Calculated properties

| crystal | symmetry | system | functional | result |
|---|---|---|---|---|
| Sr2Pt4PdGa3 | P-4m2 | neutral Pt vacancy (site 1 of 3), 30-atom cell | HSE06 | density of states within about 0.4 eV of the Fermi level 0.369 states/eV per atom |
| Ni7RhAl8 | I4/mmm | close pair | HSE06 | density of states within about 0.4 eV of the Fermi level 0.294 states/eV per atom |
| Mg8LaAg4 | I4/mmm | Pb substituting for Ag, 25% Pb | MS-B86bl | density of states within about 0.4 eV of the Fermi level 0.418 states/eV per atom |
| InGaSb2 | C222 | neutral Ga vacancy (site 1 of 2), 36-atom cell | HSE06 | density of states within about 0.4 eV of the Fermi level 0.368 states/eV per atom |
| tetragonal Cu2PS4 | I-42m | substitutional Sb on the P site (SbP), 1 out of 8 | PBEsol | density of states within about 0.4 eV of the Fermi level 0.646 states/eV per atom |
| hexagonal Ca2Ni12P7 | P-6 | substitutional S on the P site (SP) (9-fold site), 1 out of 14 | HSE12 | density of states within about 0.4 eV of the Fermi level 0.322 states/eV per atom |
| trigonal Sc3Ir2Co | P-3m1 | substitutional Zr on the Sc site (ZrSc) (next to 1 Co and 7 Ir), Zr doping level: 5.56% | PBEsol | density of states within about 0.4 eV of the Fermi level 0.372 states/eV per atom; largest spin moment on one atom 0.660 μB |
| cubic BaCaZnIn | F-43m | neutral Zn vacancy (VZn), simulation box of 32 atoms | optB88-vdW | density of states within about 0.4 eV of the Fermi level 0.768 states/eV per atom |
| Sc3ZrO | Cm | neutral O vacancy (next to 5 Sc and 1 Zr), 30-atom cell | PBEsol | density of states within about 0.4 eV of the Fermi level 1.122 states/eV per atom |
| D022 TiAl3 | I4/mmm | Sb substituting for Al (site 1 of 2), 1 in 27 | r2SCAN | density of states within about 0.4 eV of the Fermi level 0.368 states/eV per atom |
| Ca3Cu | P4/mmm | Sr substituting for Ca (12-fold site), 1 in 24 | r2SCAN | density of states within about 0.4 eV of the Fermi level 0.878 states/eV per atom |
| tetragonal La2Ir4NiGe3 | P-4m2 | substitutional Pt on the Ir site (PtIr) (site 2 of 3), 1 out of 12 | PBEsol | density of states within about 0.4 eV of the Fermi level 0.658 states/eV per atom |